## perchloronaphthalene (space group P2_1/c, #14)
r2SCAN+D3(BJ) results
formation energy: -0.08 eV per atom